compound; symmetry; system; theory; defect formation energy [eV]
CrOCl (chromium(III) oxide chloride); #59; neutral O self-interstitial (O_i), 24-atom simulation cell, with respect to the elemental phases; r2SCAN+rVV10; 0.56